First-principles data

Task: estimate the HSE result for a sodium-for-hafnium substitution in monoclinic HfO2 (charge -2, spin 1/2, about C1 symmetry, nucleus: Hf with 7 O at 1.98 to 2.28 Å, 4.68 Å from the atom with the most spin) (remark: this charge is never the stable one; the isotropic part lacks core polarization).
Answer: isotropic hyperfine coupling constant of ¹⁷⁷Hf 1.96 MHz and axial hyperfine constant b of hafnium-177 with A∥ = a + 2b 0.29 MHz